{"formula": "BCo6Sn4", "sg": "P63/mmc", "xc": "r²SCAN", "absolute value of eQV_zz/h at the boron nucleus [MHz]": 0.228, "highest nuclear quadrupole resonance frequency of boron [MHz]": 0.114}
{"formula": "Ruddlesden–Popper K2La2O10Ti3", "xc": "r²SCAN shifted to the HSE06 gap", "direct absorption edge (α = 1 μm⁻¹) [eV]": 4.19, "calculated absorption onset relative to the band gap [eV]": 0.61, "direct absorption edge (α = 10 μm⁻¹) [eV]": 4.76, "direct contribution to the absorption coefficient at 589 nm [per μm]": 0.00, "ideal solar cell efficiency for a 0.5 μm thick absorber with direct absorption only [%]": 0.1}
{"formula": "AuBrI2K", "sg": "I4/mmm", "xc": "r²SCAN+rVV10", "Au–Br nearest-neighbor distance [Å]": 2.45, "Au–I nearest-neighbor distance [Å]": 2.68, "K–I nearest-neighbor distance [Å]": 4.01}
{"formula": "AlSn3Zr12", "sg": "P4/mmm", "xc": "r²SCAN", "EFG tensor eigenvalue Vzz for Al [×10²¹ V/m²]": -0.36, "EFG asymmetry parameter η at the Al site": 0.00, "absolute value of eQV_zz/h at the aluminum nucleus [MHz]": 1.28, "highest nuclear quadrupole resonance frequency of aluminum [MHz]": 0.384}
{"formula": "Sr2CoMoO6", "sg": "C2/m", "xc": "r²SCAN+U", "largest sphere-integrated spin magnetisation [Bohr magnetons]": 2.61}
{"formula": "Ga3La2Rh4Sn", "sg": "P-4m2", "xc": "r²SCAN", "elastic shear modulus [GPa]": 29.1, "modulus of elasticity [GPa]": 80.8, "ν": 0.39, "mass per unit volume [g/cm^3]": 8.64, "modulus of hydrostatic compression [GPa]": 124, "universal elastic anisotropy index": 0.09}
{"formula": "CsNd2CuS4", "sg": "Cmcm", "xc": "r²SCAN+rVV10", "electron DOS mass mde [m_0]": 0.79, "effective density of states in the conduction band at 300 K [per cm³]": 1.8e+19, "splitting between the lowest and second-lowest conduction bands [eV]": 0.01, "hole effective mass [m_0]": 2.6, "effective hole mass for density of states calculations [m_0]": 4.7, "valence band effective density of states Nv at 300 K [per cm³]": 2.5e+20}
{"formula": "MoTe8W3", "sg": "P-6m2", "xc": "r²SCAN+rVV10", "me* [m_0]": 0.67}